DFT results

Crystal, Space group, Case, Theory, Remark, Result
CaAg2V4O12, P4/nbm, holes, r2SCAN with spin–orbit coupling, "The holes are so heavy that they may hop rather than move in bands, which the calculation assumes", Seebeck coefficient at 300 K (doping 1e+18 per cm³) 670 μV/K; Seebeck coefficient at 300 K (doping 1e+19 per cm³) 472 μV/K; Seebeck coefficient at 300 K (doping 1e+20 per cm³) 281 μV/K; Seebeck coefficient at 300 K (doping 1e+21 per cm³) 123 μV/K
Bi(HSeO3)(SeO3), Cc, n-type conduction, HSE06 with spin–orbit coupling, -, Seebeck coefficient at 300 K (doping 1e+18 per cm³) -619 μV/K; Seebeck coefficient at 300 K (doping 1e+19 per cm³) -421 μV/K; Seebeck coefficient at 300 K (doping 1e+20 per cm³) -224 μV/K; Seebeck coefficient at 300 K (doping 1e+21 per cm³) -51 μV/K
CaTi(SO4)3, R3c, holes, HSE06 with spin–orbit coupling, "The holes are so heavy that they may hop rather than move in bands, which the calculation assumes", Seebeck coefficient at 300 K (doping 1e+18 per cm³) 764 μV/K; Seebeck coefficient at 300 K (doping 1e+19 per cm³) 566 μV/K; Seebeck coefficient at 300 K (doping 1e+20 per cm³) 368 μV/K; Seebeck coefficient at 300 K (doping 1e+21 per cm³) 170 μV/K
Ba2Hf3O8, C2/m, holes, HSE06 with spin–orbit coupling, -, Seebeck coefficient at 300 K (doping 1e+18 per cm³) 761 μV/K; Seebeck coefficient at 300 K (doping 1e+19 per cm³) 563 μV/K; Seebeck coefficient at 300 K (doping 1e+20 per cm³) 365 μV/K; Seebeck coefficient at 300 K (doping 1e+21 per cm³) 172 μV/K
Li7Sn2, Cmmm, n-type conduction, HSE06 with spin–orbit coupling, -, Seebeck coefficient at 300 K (doping 1e+18 per cm³) -8 μV/K; Seebeck coefficient at 300 K (doping 1e+19 per cm³) -8 μV/K; Seebeck coefficient at 300 K (doping 1e+20 per cm³) -7 μV/K; Seebeck coefficient at 300 K (doping 1e+21 per cm³) -4 μV/K
ZnAs, Pbca, electrons, HSE06 with spin–orbit coupling, -, Seebeck coefficient at 300 K (doping 1e+18 per cm³) -456 μV/K; Seebeck coefficient at 300 K (doping 1e+19 per cm³) -262 μV/K; Seebeck coefficient at 300 K (doping 1e+20 per cm³) -104 μV/K; Seebeck coefficient at 300 K (doping 1e+21 per cm³) -29 μV/K
BaReH9 (barium rhenium hydride), P6_3/mmc, holes, HSE06 with spin–orbit coupling, -, Seebeck coefficient at 300 K (doping 1e+18 per cm³) 449 μV/K; Seebeck coefficient at 300 K (doping 1e+19 per cm³) 256 μV/K; Seebeck coefficient at 300 K (doping 1e+20 per cm³) 101 μV/K; Seebeck coefficient at 300 K (doping 1e+21 per cm³) 53 μV/K
Ba2OI2, Ibam, n-type conduction, r2SCAN with spin–orbit coupling, -, Seebeck coefficient at 300 K (doping 1e+18 per cm³) -416 μV/K; Seebeck coefficient at 300 K (doping 1e+19 per cm³) -224 μV/K; Seebeck coefficient at 300 K (doping 1e+20 per cm³) -74 μV/K
Ag3In(PO4)2, C2/m, holes, HSE06 with spin–orbit coupling, -, Seebeck coefficient at 300 K (doping 1e+18 per cm³) 703 μV/K; Seebeck coefficient at 300 K (doping 1e+19 per cm³) 505 μV/K; Seebeck coefficient at 300 K (doping 1e+20 per cm³) 309 μV/K; Seebeck coefficient at 300 K (doping 1e+21 per cm³) 128 μV/K
Cs2SiSe4, C2/m, electrons, r2SCAN with spin–orbit coupling, -, Seebeck coefficient at 300 K (doping 1e+18 per cm³) -605 μV/K; Seebeck coefficient at 300 K (doping 1e+19 per cm³) -407 μV/K; Seebeck coefficient at 300 K (doping 1e+20 per cm³) -212 μV/K; Seebeck coefficient at 300 K (doping 1e+21 per cm³) -43 μV/K
Na2Zn2O3, P2_1/c, n-type conduction, HSE06 with spin–orbit coupling, -, Seebeck coefficient at 300 K (doping 1e+18 per cm³) -344 μV/K; Seebeck coefficient at 300 K (doping 1e+19 per cm³) -160 μV/K; Seebeck coefficient at 300 K (doping 1e+20 per cm³) -45 μV/K
SrAu2SnSe4, I222, holes, HSE06 with spin–orbit coupling, -, Seebeck coefficient at 300 K (doping 1e+18 per cm³) 436 μV/K; Seebeck coefficient at 300 K (doping 1e+19 per cm³) 242 μV/K; Seebeck coefficient at 300 K (doping 1e+20 per cm³) 81 μV/K
Ba6TeSe2S3, C2/m, n-type conduction, HSE06 with spin–orbit coupling, -, Seebeck coefficient at 300 K (doping 1e+18 per cm³) -495 μV/K; Seebeck coefficient at 300 K (doping 1e+19 per cm³) -300 μV/K; Seebeck coefficient at 300 K (doping 1e+20 per cm³) -126 μV/K; Seebeck coefficient at 300 K (doping 1e+21 per cm³) -30 μV/K
Li3YBi2, P-3m1, holes, r2SCAN with spin–orbit coupling, "The undoped crystal's own electrons and holes change the coefficient by 10 μV/K or more up to 10²⁰ per cm³ at 300 K, up to 10²⁰ at 600 K and up to 10²⁰ at 900 K, and the second set's often at heavier doping and lower temperature too. Those values, of which some even have their sign reversed, hang on the overlap, and on giving electrons and holes the same relaxation time. r2SCAN can close a real gap. HSE06 gives these bands no gap", Seebeck coefficient at 300 K (doping 1e+18 per cm³) -18 μV/K; Seebeck coefficient at 300 K (doping 1e+19 per cm³) -17 μV/K; Seebeck coefficient at 300 K (doping 1e+20 per cm³) -7 μV/K; Seebeck coefficient at 300 K (doping 1e+21 per cm³) 15 μV/K
Ag2BiO3, Pnn2, holes, r2SCAN with spin–orbit coupling, "The undoped crystal's own electrons and holes change the coefficient by 10 μV/K or more up to 10¹⁹ per cm³ at 900 K, and the second set's often at heavier doping and lower temperature too. Those values hang on the gap, and on giving electrons and holes the same relaxation time. r2SCAN usually makes a gap too narrow. HSE06 gives these bands a gap of 1.50 eV", Seebeck coefficient at 300 K (doping 1e+18 per cm³) 525 μV/K; Seebeck coefficient at 300 K (doping 1e+19 per cm³) 329 μV/K; Seebeck coefficient at 300 K (doping 1e+20 per cm³) 150 μV/K; Seebeck coefficient at 300 K (doping 1e+21 per cm³) 62 μV/K
C4H12N12Na2O6, C2/m, n-type conduction, r2SCAN with spin–orbit coupling, "The electrons are so heavy that they may hop rather than move in bands, which the calculation assumes", Seebeck coefficient at 300 K (doping 1e+18 per cm³) -757 μV/K; Seebeck coefficient at 300 K (doping 1e+19 per cm³) -558 μV/K; Seebeck coefficient at 300 K (doping 1e+20 per cm³) -359 μV/K; Seebeck coefficient at 300 K (doping 1e+21 per cm³) -147 μV/K
Ag2GeTeS2, Imm2, holes, r2SCAN with spin–orbit coupling, "The undoped crystal's own electrons and holes change the coefficient by 10 μV/K or more up to 10¹⁸ per cm³ at 600 K and up to 10¹⁹ at 900 K, and the second set's often at heavier doping and lower temperature too. Those values, of which some even have their sign reversed, hang on the gap, and on giving electrons and holes the same relaxation time. r2SCAN usually makes a gap too narrow. HSE06 gives these bands a gap of 0.97 eV", Seebeck coefficient at 300 K (doping 1e+18 per cm³) 455 μV/K; Seebeck coefficient at 300 K (doping 1e+19 per cm³) 263 μV/K; Seebeck coefficient at 300 K (doping 1e+20 per cm³) 110 μV/K; Seebeck coefficient at 300 K (doping 1e+21 per cm³) 29 μV/K
M-fergusonite thulium orthoniobate, -, n-type conduction, HSE06, -, Seebeck coefficient at 300 K (doping 1e+18 per cm³) -663 μV/K; Seebeck coefficient at 300 K (doping 1e+19 per cm³) -465 μV/K; Seebeck coefficient at 300 K (doping 1e+20 per cm³) -273 μV/K; Seebeck coefficient at 300 K (doping 1e+21 per cm³) -119 μV/K
Cs2PdI2Br4, I4/mmm, electrons, r2SCAN with spin–orbit coupling, "The undoped crystal's own electrons and holes change the coefficient by 10 μV/K or more up to 10¹⁸ per cm³ at 600 K and up to 10¹⁹ at 900 K, and the second set's often at heavier doping and lower temperature too. Those values hang on the gap, and on giving electrons and holes the same relaxation time. r2SCAN usually makes a gap too narrow. HSE06 gives these bands a gap of 1.02 eV", Seebeck coefficient at 300 K (doping 1e+18 per cm³) -424 μV/K; Seebeck coefficient at 300 K (doping 1e+19 per cm³) -235 μV/K; Seebeck coefficient at 300 K (doping 1e+20 per cm³) -99 μV/K; Seebeck coefficient at 300 K (doping 1e+21 per cm³) -24 μV/K
monoclinic rubidium tantalate, C2/m, n-type conduction, HSE06 with spin–orbit coupling, -, Seebeck coefficient at 300 K (doping 1e+18 per cm³) -646 μV/K; Seebeck coefficient at 300 K (doping 1e+19 per cm³) -448 μV/K; Seebeck coefficient at 300 K (doping 1e+20 per cm³) -252 μV/K; Seebeck coefficient at 300 K (doping 1e+21 per cm³) -66 μV/K
K2MgF4, I4/mmm, n-type conduction, HSE06 with spin–orbit coupling, -, Seebeck coefficient at 300 K (doping 1e+18 per cm³) -420 μV/K; Seebeck coefficient at 300 K (doping 1e+19 per cm³) -228 μV/K; Seebeck coefficient at 300 K (doping 1e+20 per cm³) -76 μV/K
BaSr3Zr4O12, Pm, n-type conduction, HSE06 with spin–orbit coupling, -, Seebeck coefficient at 300 K (doping 1e+18 per cm³) -485 μV/K; Seebeck coefficient at 300 K (doping 1e+19 per cm³) -293 μV/K; Seebeck coefficient at 300 K (doping 1e+20 per cm³) -143 μV/K; Seebeck coefficient at 300 K (doping 1e+21 per cm³) -58 μV/K
RhTaO4, I4_1md, n-type conduction, HSE06 with spin–orbit coupling, -, Seebeck coefficient at 300 K (doping 1e+18 per cm³) -626 μV/K; Seebeck coefficient at 300 K (doping 1e+19 per cm³) -428 μV/K; Seebeck coefficient at 300 K (doping 1e+20 per cm³) -234 μV/K; Seebeck coefficient at 300 K (doping 1e+21 per cm³) -83 μV/K
RbPO2F2 (rubidium difluorophosphate), Pnma, holes, r2SCAN with spin–orbit coupling, "The holes are so heavy that they may hop rather than move in bands, which the calculation assumes", Seebeck coefficient at 300 K (doping 1e+18 per cm³) 777 μV/K; Seebeck coefficient at 300 K (doping 1e+19 per cm³) 578 μV/K; Seebeck coefficient at 300 K (doping 1e+20 per cm³) 380 μV/K; Seebeck coefficient at 300 K (doping 1e+21 per cm³) 178 μV/K